First-principles data

AuCu2InS4 (I-42m), neutral Cu vacancy, 32-atom cell | r2SCAN meta-GGA | average outward breathing displacement of the defect's nearest neighbours: 0.003 Å | maximum change in position of a host atom: 0.266 Å
Sr2Mg3GaSn4 (P-4m2), neutral Ga-on-Sn antisite (site 2 of 3), 30-atom cell | r2SCAN meta-GGA | average outward breathing displacement of the defect's nearest neighbours: -0.127 Å | maximum change in position of a host atom: 0.141 Å
Eu2O2S (#164), neutral S-site vacancy, 30-site supercell | DFT (PBEsol) | average outward breathing displacement of the defect's nearest neighbours: 0.128 Å | maximum change in position of a host atom: 0.129 Å
ZrRu2Sn (Fm-3m), neutral Sn vacancy, 32-atom cell | r2SCAN meta-GGA | average outward breathing displacement of the defect's nearest neighbours: 0.026 Å | maximum change in position of a host atom: 0.067 Å